DFT results

compound  symmetry  functional  remark  heat of formation [eV per atom]
Sc-Ag-Ga compound Sc₂AgGa₂  C2/m  MACE-MPA-0 (machine-learned potential)  -  -0.49
wolframite indium niobate  -  SevenNet-0 (machine-learned potential)  -  -2.21
Zr-Ti-Sn compound ZrTiSn  P6̄2m  GGA-PBEsol  -  -0.51
CuAu3Li16  I4/m  MACE-MPA-0 (machine-learned potential)  -  -0.24
BaSrLaTaO6  Cm  HSE06  -  -3.23
La₄Cs₄Se₃STe₄  R3m  r²SCAN  -  -1.93
In-Sc-Ag-Pd compound In₄Sc₂Ag₅Pd  I4mm  vdW-DF-cx  doubtful: it includes the strain energy of another functional's geometry  -0.23
Cr-Fe-Ni compound CrFe₅Ni₆  C2/m  PET-OMat-S (machine-learned potential)  -  -0.04